Calculated properties

According to DD-r2SCANH with spin-orbit coupling, chalcopyrite AlCuTe2 has an offset of the lowest direct gap above the band gap computed with DD-r²SCANH of 0.03 eV. At the r²SCAN level, O9Ta3Y in P2_1 shows a magnetic moment per atom of 0.00 Bohr magnetons per atom.